First-principles data

C dangling bond (backed by three Si) with added F near the interface of nitrided SiO2 on the polar faces of 4H-SiC, 1.0 Å into the 4H-SiC from interface 2, the C face, (000-1), of 4H-SiC against nitrided SiO2 by HISS (remark: one site in one model; shallow levels aren't counted; a lower structure may be missing) => equilibrium defect charge for any Fermi-level position in the band gap of 4H-SiC 0.00 e